{"compound": "SrCa2O3", "space_group": "P-3m1, no. 164", "method": "DFT (r2SCAN)", "ε_inf": 3.54, "minimum optical phonon frequency at q = 0 [cm^-1]": 120, "frequency of the highest optical mode at the Γ point (LO–TO splitting included) [cm^-1]": 536}
{"compound": "Hf2GeSiO8", "space_group": "I-4", "method": "DFT (r2SCAN)", "ε_inf": 4.17, "minimum optical phonon frequency at q = 0 [cm^-1]": 145, "frequency of the highest optical mode at the Γ point (LO–TO splitting included) [cm^-1]": 955}